Q: What does PBEsol give for the band of the symmetric N-H stretch of NH2 bonded to N and Ru (one mode per cell) at the reacting site after the step O-Ru(EtCp)* + N2H4 → O-Ru(NHNH2)* + EtCpH (earlier: Ru(EtCp)(dmpd) binds at O-H and loses dmpd as Hdmpd; dmpd = 2,4-dimethylpentadienyl) on α-cristobalite SiO2(101) with 4.9 single silanols per nm² (1.6 nm² cell) (remark: the product may have lower forms)?
A: The mean length of the stretching bonds is 1.029 Å.